Computed values

compound & space group & theory & computed band-gap energy [eV] \\
\hline
PtPd2Sn & P4/mmm, no. 123 & hybrid DFT (HSE06) & 0.00 \\